At the r2SCAN level, TiCoBeAl in F-43m (temperature: 300, doping: 20) shows a conductivity effective mass at an electron concentration of 10²⁰ cm⁻³ and 300 K of 2.00 m_e, an n-type Fermi surface complexity factor N_v*K* at 10²⁰ cm⁻³ and 300 K of 3.4, an n-type PF_max (best axis, 300 K, τ = 10 fs) of 20.7 μW/(cm K²), a conductivity effective mass at a hole concentration of 10²⁰ cm⁻³ and 300 K of 1.16 m_e, a N_v*K* for holes (p = 10²⁰ cm⁻³, T = 300 K) of 10.4 and a p-type PF_max (best axis, 300 K, τ = 10 fs) of 47.4 μW/(cm K²).